We ran HSE06 on r2SCAN+rVV10 geometries on a vacuum-separated HfO₂ (100) slab containing 6 cation planes and constructed from the non-centrosymmetric orthorhombic structure (space group Pca2_1) (polar axis c, with 4 H2O taken up on each face per 25 Å² cell) (remark: not checked against measurements) and found that its energy relative to the bulk monoclinic (P21/c) phase and free H2O at 0 K is -120.2 meV per cation and its energy of the crystal that it was cut from relative to the bulk monoclinic (P21/c) phase is 72.4 meV per cation.
When one N2 molecule in amorphous ZrO2 (at one cell's bottleneck, centred 1.51 Å from the nearest atom of the undisturbed glass, closest contact N to O 2.03 Å) is calculated with PBE0-D3(BJ) on r2SCAN+rVV10 geometries (remark: not checked against measurements; a learned potential made the glass; for the intact gas, which may also react with the glass; one of the path's saddles is unconfirmed, so the barrier may be too low; a lower path may be missing), the barrier to permeation (highest point of the easiest path through the glass, relative to the free gas) is 5.25 eV and the barrier to diffusion (highest point of the easiest path through the glass, relative to the lowest site) is 3.51 eV.
When In₂O₃ (amorphous) (defect-free) is calculated with DFT-r2SCAN (remark: such values missed their lab check; a learned potential made the glass), the mean size of the quadrupole coupling C_Q of ¹⁷O (mean over 4 quenched samples) is 3.10 MHz, the mean size of the quadrupole coupling C_Q of ¹⁷O (lowest of 4 quenched samples) is 2.94 MHz, the mean size of the quadrupole coupling C_Q of ¹⁷O (highest of 4 quenched samples) is 3.32 MHz and the scatter (1σ) of the mean size of the quadrupole coupling C_Q of ¹⁷O (over 4 quenched samples) is 0.16 MHz.
We ran LAK on Sn₂Ni₄Sr (I4/mcm, no. 140) (r2SCAN structure) and found that its mean Fermi velocity is 3.49 ×10⁵ m/s.
When RuO4 adsorbed on a full inhibitor layer of benzotriazole (bound by benzotriazole → C6H4N3* + ½ H2; 4.7 per nm²) on clean Cu(111) surface (1.48 nm² cell, gas at 10 Pa) is calculated with transition-state theory on rev-vdW-DF2//r2SCAN+rVV10 (remark: not checked against measurements; it binds more strongly between the inhibitors; the adsorbed precursor is ionized, so this holds only at about one per cell; with estimated vibrations), the log10 of the equilibrium fractional coverage by the intact molecule, ignoring reactions (250 °C) is -6.3.
When the gas-phase ion-pair formation e⁻ + SnMeBr2 → SnBr2⁻ + CH3⁺ + e⁻ is calculated with ωB97M-V//ωB97X-D3(BJ) (remark: not checked against measurements), the thermochemical threshold energy at 0 K is 9.03 eV.
We ran ωB97M-V/SMD//B3LYP-D4 on the first transition state in the aqueous cleavage of the Ge-S bond of Ge(OH)3-SGeH3 (a cluster model of sulfur-passivated germanium) by OH⁻ (3 further explicit waters, etchant at 1 mol/L, associative path; at this point: Ge-O forms) and found that its Ge-S Wiberg bond order (bond to the leaving group) is 0.92, its intrinsic atomic orbital charge on the central Ge is 1.49 e, its intrinsic atomic orbital charge on the leaving S is -0.47 e and its Ge-O Wiberg bond order (forming bond) is 0.13.
When rupture of the Si–O linkage of Si(OSiH₃)F₂-OSiH₃ (a molecular model of SiO₂) on attack by HF together with HCl in water (3 further explicit waters, etchant at 1 mol/L, its parts already together, associative path) is calculated with LC-ωPBE-D3(BJ)/SMD//B3LYP-D4 (remark: this method missed its lab check), the Gibbs energy of the product complex relative to the separated reactants (25 °C) is 37.8 kJ/mol.
When a Ga atom (bonded to 4 O; 3.60 Å from the defect) at interstitial H (charge +1; as a hydroxyl; nearest metals Ga at 2.4 Å, In at 2.4 Å, Zn at 2.5 Å, Ga at 2.6 Å and Ga at 2.9 Å) in amorphous phase of In-Ga-Zn-O with 2:3:1 cation stoichiometry is calculated with LAK on r2SCAN geometries (remark: such values missed their lab check; a learned potential made the glass), the quadrupole coupling C_Q of ⁷¹Ga is -9.9 MHz.
When tetragonal P42/nmc Hf₀.₂₅Zr₀.₇₅O₂ (stress-free, one quasi-random Zr24Hf8O64 cell) is calculated with DFT-r2SCAN (remark: the same calculation in r2SCAN+rVV10 missed its lab check), the energy relative to the polar Pca21 phase is 43.3 meV per formula unit.
When the reaction Rh(acac)(cod)(g) + 11 NH3(g) → Rh(s) + 11 HCN(g) + 2 CO(g) + 41/2 H2(g) (acac: acetylacetonate, cod: 1,5-cyclooctadiene) is calculated with ωB97M-V with measured sublimation enthalpies (remark: this method missed its lab check), the reaction enthalpy at 298 K is 22.14 eV.
When GaRhY (Pnma, no. 62) (r2SCAN structure, axes b < a < c) is calculated with r2SCAN + SOC, the ballistic conductance per area (across the (111) plane) is 0.555 ×10¹⁵ S/m².
We ran r2SCAN with HSE06 band edges on Mo at the Be position in wurtzite BeO (P6₃mc, no. 186) (remark: an unsure finite-size correction) and found that its zero phonon line (electron capture at charge +2) is 5.39 eV, its relaxation energy (electron capture at charge +2) is 1.07 eV, its mean phonon energy (electron capture at charge +2) is 109 meV, its lower bound on the Huang Rhys factor (electron capture at charge +2) is 9.8, its classical barrier to nonradiative capture (electron capture at charge +2) is 4.38 eV and its emission width at 300 K (electron capture at charge +2) is 0.81 eV.
We ran r2SCAN ΔSCF on r2SCAN+rVV10 geometries on a surface Ti atom (bonded to H and 8 Si, and to Si of the adsorbate; 0.1 Å above the adsorbate-free surface's top heavy atom; one of 3 alike) beside intact adsorbed Si2H6 on bare C54-phase TiSi₂(001) (coverage 0.64 per nm²) (remark: its lab check passed, but had no case like this; the thin slab distorts; the surface is metastable, as it has a lower form; partly dissociated, with a bond stretched by over 18%; at best metastable, as a reacted form is lower) and found that its core-level Ti 2p3/2 binding-energy shift (relative to the substrate's own line) is 0.55 eV, its initial-state part of the Ti 2p3/2 shift (relative to the substrate's own line) is 0.79 eV and its final-state (screening) part of the Ti 2p3/2 shift (relative to the substrate's own line) is -0.24 eV.
We ran RPBE on off-center Cl on the Al site in ScAl₂ (Fd3̄m, no. 227) (remark: not checked against measurements) and found that its formation energy relative to that of Cl's most stable site (extreme Al-rich limit, where a native defect costs no energy) is 1.17 eV, its formation energy relative to that of Cl's most stable site (extreme Sc-rich limit, where a native defect costs no energy) is 0.00 eV and its formation energy relative to that of Cl's most stable site (chemical potentials midway between their two extremes) is 0.00 eV.
We ran PBE0-D3(BJ) on gaseous [ZnI2]2 and found that its shortest Zn-I distance (centre to ligand) is 2.427 Å, its longest Zn-I distance (centre to ligand) is 2.607 Å, its intrinsic atomic orbital charge on the central Zn is 1.19 e, its Bader charge on the central Zn is 0.82 e and its distance between the two central atoms is 3.350 Å.